At the HSE level, tetragonal PtCo$_{2}$Rh in I$\bar{4}$m2, No. 119 shows a density of electronic states g(E) within roughly 0.2 eV on either side of the Fermi level of 0.461 states/eV per atom, a spin polarization near E$_{F}$ of -40.24 % and a largest local spin magnetic moment μ$_{spin}$ of 2.318 Bohr magnetons.

According to HSE06+D3, a two-dimensional structure of trigonal SnHf$_{2}$S$_{6}$ in P$\bar{3}$1m, No. 162 (1-layer slab) has an electron effective mass of 0.36 m0.

At the GGA-PBEsol level, the Na$_{W}$ defect in MoPt2-type Pt$_{2}$W (sublattice concentration 1/9) shows an energy of substitution of 1.8 eV.

According to HSE, the (100) surface of Ca2Rh2Sb in C2/c (4.8 Å film) has a density of electronic states g(E) within roughly 0.2 eV on either side of the Fermi level of 0.420 states/eV per atom.

At the optPBE-vdW level, the Va$_{S}^{0}$ defect (site 1 of 3) in a sheet of ordered PtS$_{1.5}$Se$_{0.5}$ (36 atoms per supercell) (remark: doubtful) shows an electron affinity (EA) of 5.1 eV.

According to HSE, orthorhombic NiCo$_{3}$SiGe in Pmn2$_{1}$, No. 31 has a density of electronic states g(E) within roughly 0.4 eV on either side of the Fermi level of 0.239 states/eV per atom, a spin polarization near E$_{F}$ of -6.04 % and a largest local spin magnetic moment μ$_{spin}$ of 1.687 Bohr magnetons.

According to HSE12s, the (110) surface of Nb2CN in Cmc21 (12.4 Å film) has a workfunction of 2.8 eV.

According to r²SCAN, the Va$_{Rh}^{0}$ defect in a sheet of GaRhSe$_{3}$ (20 atoms per supercell) (remark: doubtful: the cell, or its vacuum, may be too small for this result) has a calculated largest E$_{g}$ near the Fermi energy of 0.433 eV and a calculated E$_{gap}$ (HOMO-LUMO) of 0.066 eV.

At the r2SCAN+rVV10 level, Cr substituting for W in 2H-WTe2 in P63/mmc (1 in 8) shows a length of lattice vector a of 3.534 Å, a cell length c of 14.16 Å, an average of the 6 shortest interatomic distances from the doping site of 2.649 Å and a relative change in volume per atom of -0.601 %.

According to r²SCAN, monoclinic Ga$_{2}$Cu$_{6}$TiTa$_{3}$ in Cm, No. 8 has a calculated band-gap energy of 0.0 eV.

At the DFT-LDA level, monoclinic Nb$_{3}$TaN$_{4}$O$_{4}$ in C2, No. 5 (remark: doubtful: it includes the strain energy of another functional's geometry) shows an excess enthalpy over a mechanical mixture of I41md TaNO and I41md NbNO of -0.004 meV/atom.

At the DFT-LDA level, the Va$_{Ga}^{0}$ defect (site 2 of 2) in trigonal ordered In$_{0.5}$Ga$_{0.5}$Se in P3m1, No. 156 (32 atoms per supercell) (remark: doubtful: the moment doesn't fit the electron count, so bands are partly filled on this k-mesh) shows a total magnetization of the cell of 0.506 Bohr magnetons and a largest local spin magnetic moment μ$_{spin}$ of 0.067 Bohr magnetons.

At the SCAN+rVV10 level, AgIn3As2Te2 in P-4m2 shows a calculated E$_{gap}$ (HOMO-LUMO) of 0.000 eV.

Experiment gives Sn3O4 (phase not stated) a band gap of 2.9 eV (approximate value). At the HSE level, orthorhombic Sn$_{3}$O$_{4}$ in Pbam, No. 55 shows a calculated band-gap energy of 1.5 eV.

At the HSE level, a tetragonal SnCd$_{2}$SiP$_{4}$(100) slab in I$\bar{4}$, No. 82 (11.5-Å-thick slab) shows a calculated direct band gap of 1.494 eV.

According to BLYP+D3(BJ), Te substituting for Ga in zinc-blende GaN in F-43m (1 in 16) (remark: doubtful) has a total magnetization of the cell of 0.405 Bohr magnetons and a largest local spin magnetic moment μ$_{spin}$ of 0.057 Bohr magnetons.

At the GGA-PBEsol level, the Te$_{S}$ defect in monoclinic In$_{2}$NbTa$_{2}$S$_{6}$ in C2, No. 5 (sublattice concentration 1/18) shows a length of lattice vector a of 9.997 Å, a lattice constant b of 5.768 Å, a cell length c of 8.737 Å, an average of the 3 shortest interatomic distances from the doping site of 2.786 Å and a relative change in volume per atom of 2.832 %.

At the r²SCAN level, the La$_{Pt}^{0}$ defect (site 2 of 5) in monoclinic Pt$_{8}$La$_{2}$P in Cm, No. 8 (33 atoms per supercell) shows a density of electronic states g(E) within roughly 0.4 eV on either side of the Fermi level of 0.477 states/eV per atom.

At the rVV10 level, hexagonal Ga$_{3}$Pd$_{2}$RhY$_{3}$ in P$\bar{6}$2m, No. 189 (remark: doubtful: it includes the strain energy of another functional's geometry) shows a formation enthalpy of -0.8 eV/atom.

At the PET-OMat-S (machine-learned potential) level, orthorhombic ordered Ta$_{0.25}$Nb$_{0.75}$Pt$_{2}$ in Immm, No. 71 shows a θ$_{D}$ from elastic constants of 266.1 K.

According to GGA-PBEsol, the Mo$_{P}$ defect in tetragonal CuPN$_{2}$ in I$\bar{4}$2d, No. 122 (dopant: Mo, 6.25%) (remark: doubtful) has a calculated largest E$_{g}$ near the Fermi energy of 0.607 eV.

At the PET-OMat-S+D3(BJ) (machine-learned potential) level, a neutral C vacancy (site 2 of 6) in Si2C3 in Cm (50-atom cell, Si-rich) shows a formation energy of 3.3 eV.

At the r²SCAN level, the (010) surface of Li2O in Pnma (4.6 Å film) shows a calculated direct band gap of 2.884 eV.

At the HSE level, monoclinic CuBSSe in Cc, No. 9 shows a closest atom–atom distance of 1.940 Å.